DFT results

rhombohedral Mg2Au3Zn in R-3m, rhombohedral by MACE-MPA-0 (machine-learned potential) => elastic tensor component C44 20.70 GPa
tetragonal CdZnSn2Sb4 in I-4, tetragonal by MACE-MPA-0 (machine-learned potential) => elastic tensor component C44 17.91 GPa, Hill-averaged Poisson ratio 0.359, aggregate compressional wave velocity VP 3.274 km/s, polycrystalline shear wave velocity 1.535 km/s, elastic-constant Debye temperature TD 158.7 K
hexagonal Mn2SbPb in P-6m2, hexagonal by PET-OMat-S (machine-learned potential) => elastic tensor component C44 49.88 GPa, Hill-averaged Poisson ratio 0.267, aggregate compressional wave velocity VP 3.341 km/s, polycrystalline shear wave velocity 1.885 km/s, elastic-constant Debye temperature TD 224.1 K
B2 MgY in Pm-3m by r²SCAN => elastic tensor component C44 45.59 GPa, Hill-averaged Poisson ratio 0.243, aggregate compressional wave velocity VP 4.878 km/s, polycrystalline shear wave velocity 2.841 km/s, elastic-constant Debye temperature TD 310.1 K [measured: C44 39 GPa]
trigonal ordered AlSe0.5S0.5 in P3m1, trigonal by MACE-MPA-0+D3(BJ) (machine-learned potential) => elastic tensor component C44 3.06 GPa
tetragonal Y2AgO4 in I4/mmm, tetragonal by MACE-MPA-0 (machine-learned potential) => elastic tensor component C44 8.71 GPa
rhombohedral ordered In0.4Ga0.6N in R3m, rhombohedral by SevenNet-l3i5 (machine-learned potential) => elastic tensor component C44 54.16 GPa
rhombohedral ZrTi4V2N7 in R3m, rhombohedral by PET-OMat-S (machine-learned potential) => elastic tensor component C44 174.4 GPa